| Formula | Functional | Remark | Harmonic vibrational heat capacity per unit mass at 100 K [kJ/(kg K)] | Harmonic vibrational heat capacity per unit mass at 150 K [kJ/(kg K)] | Harmonic vibrational heat capacity per unit mass at 200 K [kJ/(kg K)] | Harmonic vibrational heat capacity per unit mass at 250 K [kJ/(kg K)] | Harmonic vibrational heat capacity per unit mass at 300 K [kJ/(kg K)] | Harmonic vibrational heat capacity per unit mass at 400 K [kJ/(kg K)] |
|---|---|---|---|---|---|---|---|---|
| Si₀.₅₅Ge₀.₃₄Ca₀.₁₁O₁.₈₉ glass | r2SCAN+rVV10 | a learned potential made the glass | 0.247 | 0.373 | 0.473 | 0.555 | 0.622 | 0.721 |